First-principles data

Al$_2$Lu (Fd$\bar{3}$m, No. 227), Lu$_{\mathrm{i}}$ defect, with one Al atom displaced off-site
functional: PBEsol + dilute-defect thermodynamics
remark: not checked against measurements; may not be converged with the cell's size
effective defect formation energy in the stoichiometric compound at low temperature: 4.66 eV

dried a-SiO$_2$ slab with a free OH coverage of 1.4 nm⁻² and strained Si exposed at the surface, C atom (in C4H8O; bonded to 3 H and C) of reacted butanal (inserted into a surface Si-O bond), surface coverage 0.69 nm⁻²
functional: r2SCAN ΔSCF on r2SCAN+rVV10 geometries
remark: its lab check passed, but had no case like this; one small patch, and a learned potential made the glass; the surface is metastable, as it has a lower form; other products may be lower
C 1s core-level binding energy (CLBE, from the surface's pre-adsorption vacuum level, aligned to one measured peak): 290.26 eV

single Cu adatom on uncoated InP(110)
functional: transition-state theory on HSE06//r2SCAN+rVV10 with r2SCAN+rVV10's prefactor
remark: the same calculation in r2SCAN+rVV10 missed its lab check on barriers; the prefactor is assumed, and may be tenfold off
adatom hop rate per path along the easy diffusion direction at 25 °C: 42000 s⁻¹
adatom hop rate per path along the easy diffusion direction at 100 °C: 1.4e+06 s⁻¹
adatom hop rate per path along the easy diffusion direction at 250 °C: 8.1e+07 s⁻¹
adatom hop rate per path along the easy diffusion direction at 400 °C: 7.6e+08 s⁻¹

BAs (F$\bar{4}$3m, No. 216), under uniaxial tension along [100], all other stress components relaxed
functional: r2SCAN meta-GGA
σ$_{true}$ at 30% tensile strain: 52.3 GPa
σ$_{true}$ at 32.5% tensile strain: 52.5 GPa
σ$_{true}$ at 35% tensile strain: 52.1 GPa
σ$_{true}$ at 37.5% tensile strain: 51.0 GPa

third transition state in the aqueous cleavage of the Si-N bond of Si(NH2)2(OH)-N(SiH3)2 (a cluster model of silicon nitride) by HF with H3O⁺, 3 further explicit waters, etchant at 1 mol/L, its parts already together, associative path; at this point: Si-O forms
functional: ωB97M-V/SMD//B3LYP-D4
Si–N(leaving group) Wiberg bond index: 0.69
IAO atomic charge at the Si centre: 1.82 e
IAO charge on the leaving N: -1.34 e
forming-bond Si–O Wiberg index: 0.13

amorphous In-Ga oxide (In:Ga = 1:5), O atom (neighbours Ga at 1.85 Å (which has 4 O), Ga at 1.89 Å (3 O), Ga at 1.96 Å (6 O); 3.03 Å from the defect) at an O vacancy (charge +1; the missing O was bonded to 3 Ga; nearest metals Ga at 1.6 Å, Ga at 1.8 Å, Ga at 2.1 Å, Ga at 3.2 Å and Ga at 3.9 Å)
functional: r2SCAN meta-GGA
remark: not checked against measurements; a learned potential made the glass; this form is never the stable one in HSE06
A$_{iso}$(¹⁷O): -41.7 MHz
¹⁷O hyperfine tensor eigenvalue closest to zero: -28.3 MHz
principal ¹⁷O hyperfine coupling constant of intermediate magnitude: -28.8 MHz
largest-magnitude principal value of the ¹⁷O hyperfine tensor: -67.8 MHz

amorphous indium gallium zinc oxide with an atomic ratio of In:Ga:Zn = 2:1:2, O atom (bonded to 3 In and 1 Zn; 3.03 Å from the defect) at an O vacancy (charge 0; the missing O was bonded to 2 Ga and 1 Zn; nearest metals Ga at 1.4 Å, Ga at 1.7 Å, Zn at 2.0 Å, Zn at 3.0 Å and In at 3.2 Å)
functional: LAK on r2SCAN geometries
remark: such values missed their lab check; a learned potential made the glass
¹⁷O quadrupole coupling C_Q (eQV_zz/h): 3.44 MHz

gas-phase dissociative ionization e⁻ + Ir(MeCp)(C2H4)2 → Ir(C2H4)2⁺ + MeCp + 2 e⁻
functional: ωB97M-V//ωB97X-D3(BJ)
remark: not checked against measurements; a ground state's spin is unsure
thermochemical threshold at 0 K: 11.32 eV

clean Rh(111) surface, C atom (in C6H14NSi; bonded to 3 H and C; one of 4 alike) of reacted SiH3(NiPr2) (split into C6H14NSi (on Rh) and 3 × H (on Rh)), surface coverage 1.01 nm⁻²
functional: r2SCAN ΔSCF on r2SCAN+rVV10 geometries
remark: not checked against measurements; other products may be lower
C 1s core-level shift in the initial-state approximation (referenced to C bonded to 3 H and C in gas-phase SiH$_3$(NiPr$_2$), with the pre-adsorption work function added): 0.95 eV

TiSi (Pnma, No. 62), Ni$_{\mathrm{Ti}}$ defect
functional: LAK + defect scattering theory
remark: not checked against measurements; only the initial slope, as a whole at.% may add far less
isotropic average of the dilute-limit defect resistivity per at.%: 164 μΩ cm per at.%

monoclinic HfO$_2$($\bar{1}$11) hydroxylated to 2.3 bridged and 2.3 terminal OH groups/nm², surface Hf atom (bonded to 6 O, and to O of the adsorbate; 2.0 Å below the adsorbate-free surface's top heavy atom) beside intact adsorbed hexafluoroacetylacetone (enol), surface coverage 0.76 nm⁻²
functional: PBEsol ΔSCF on r2SCAN+rVV10 geometries
remark: its lab check passed, but had no case like this; its calibration, in a metal, may not carry over; at best metastable, as a reacted form is lower; a bond of the surface opens; less sure for a transition metal in a compound
Hf 4f7/2 core-level binding energy (CLBE, from the surface's pre-adsorption vacuum level, aligned to one measured peak): 21.01 eV

gaseous RuO4, name: ruthenium tetroxide
functional: PBE0-D3(BJ)//ωB97X-D3(BJ)
remark: the double hybrid and the other functionals disagree
vertical ionization energy: 12.48 eV